At the EV93 level, a (010)-oriented surface of In$_5$Cl$_3$I$_2$ (C2/m) (4.8 Å thick film) shows an electron affinity of 2.03 eV. According to HSE06, a (010)-oriented surface of TlSrO$_2$Br (P2$_1$/m) (8.7 Å thick film) has an electron affinity of 2.93 eV. According to MS0, a (100)-oriented surface of AuRbSeS$_2$ (C2/c) (12.1 Å thick film) has an electron affinity of 3.11 eV. According to r2SCAN+rVV10, an ultrathin sheet of ZrS$_2$ has an electron affinity of 5.27 eV.